Simulation summary

- clean TiN(100) surface, surface N atom (bonded to 5 Ti, and to Ta of the adsorbate; 0.1 Å above the adsorbate-free surface's top heavy atom) beside intact adsorbed TaF5, coverage 0.86 per nm²: r2SCAN on r2SCAN+rVV10 geometries Bader charge of N (ground state) -1.83 e, Bader charge of N (with the core hole, counting its charge) -1.53 e
- additional N atom in a-Ru<sub>70</sub>Ta<sub>30</sub>, in one cell, at the highest saddle of the easiest endless path, with nearby atoms Ru 1.94, Ru 2.00, Ru 2.00, Ta 2.27, Ta 2.46, Ta 2.60 Å away: r²SCAN (remark: a learned potential made the glass) Bader charge of N -1.19 e, rough partial volume of N 5.4 Å³, largest displacement of a host atom (one of Ru) 0.55 Å
- h-BN (space group P6<sub>3</sub>/mmc, #194), Be on the B site complexed with C on the B site, at the measured lattice, charge 0: r²SCAN Bader charge of N (one atom 0.7 Å from the defect's centre) -1.83 e, Bader charge of N (one atom 1.9 Å from the defect's centre) -1.81 e, Bader charge of N (one atom 2.0 Å from the defect's centre) -2.24 e, Bader charge of B (mean over 2 atoms 2.2 Å from the defect's centre) 2.21 e, Bader charge of N (one atom 2.6 Å from the defect's centre) -1.85 e, Bader charge of N (one atom 2.7 Å from the defect's centre) -2.25 e
- GaN, B on the Ga site complexed with S on the N site, charge +1: r²SCAN Bader charge of N (mean over 3 atoms 2.1 Å from the defect's centre) -1.77 e, Bader charge of Ga (mean over 3 atoms 2.9 Å from the defect's centre) 1.55 e, Bader charge of Ga (one atom 3.0 Å from the defect's centre) 1.62 e, Bader charge of Ga (mean over 3 atoms 3.2 Å from the defect's centre) 1.61 e, Bader charge of Ga (mean over 2 atoms 3.6 Å from the defect's centre) 1.61 e, Bader charge of Ga (mean over 2 atoms 3.8 Å from the defect's centre) 1.61 e
- AlN, Hf on the Al site complexed with Li on the Al site, charge -1: r²SCAN Bader charge of N (one atom 3.4 Å from the defect's centre) -2.23 e, Bader charge of Al (one atom 3.6 Å from the defect's centre) 2.39 e, Bader charge of Al (mean over 2 atoms 4.0 Å from the defect's centre) 2.40 e, Bader charge of N (one atom 4.2 Å from the defect's centre) -2.40 e, Bader charge of Al (mean over 2 atoms 4.3 Å from the defect's centre) 2.40 e
- F/Si(100)-(2×1) (1 ML, one F per dimer atom), N atom (bonded to 3 Si of the surface) of reacted NF3 (split into N (on Si) and 3 × F (on Si)), coverage 0.85 per nm²: r2SCAN on r2SCAN+rVV10 geometries (remark: other products may be lower) Bader charge of N (ground state) -2.25 e, Bader charge of N (with the core hole, counting its charge) -1.72 e, adsorbate's gain of Bader electrons with the core hole (which overstates the charge transfer) 0.41
- bare cubic TaN(100), distorted, N atom (bonded to 2 C and Zr, and to Ta of the surface; N-C 1.47 to 1.48 Å, N-Zr 2.33 Å, N-surface Ta 2.33 Å; one of 2 alike) of intact adsorbed Zr(NEtMe)4, coverage 0.65 per nm²: r2SCAN on r2SCAN+rVV10 geometries (remark: the thin slab distorts; the surface is metastable, as it has a lower form) Bader charge of N (ground state) -1.27 e
- an extra N atom in amorphous Ti35Si22N43, in one cell, at the highest saddle of the easiest endless path, with nearby atoms Si 1.74, Ti 2.12, Ti 2.19, Ti 2.26, Ti 2.46 Å away: r²SCAN (remark: a learned potential made the glass) Bader charge of N -1.89 e, rough partial volume of N 2.5 Å³, largest displacement of a host atom (one of N) 0.62 Å
- bare GaAs(110), N atom (bonded to 2 C and Zr; one of 2 alike) of intact adsorbed Zr(NMe2)4, coverage 0.74 per nm²: r2SCAN on r2SCAN+rVV10 geometries Bader charge of N (ground state) -1.28 e, Bader charge of N (with the core hole, counting its charge) -1.20 e, adsorbate's gain of Bader electrons with the core hole (which overstates the charge transfer) 0.27, range of the initial-state N 1s shifts over the like atoms (highest less lowest) 0.07 eV
- 1 ML H(fcc)/Ru(0001), N atom (bonded to 2 C and Si) of intact adsorbed SiH3(NMe2), coverage 0.99 per nm²: r2SCAN on r2SCAN+rVV10 geometries Bader charge of N (ground state) -1.47 e, Bader charge of N (with the core hole, counting its charge) -1.32 e, adsorbate's gain of Bader electrons with the core hole (which overstates the charge transfer) 0.58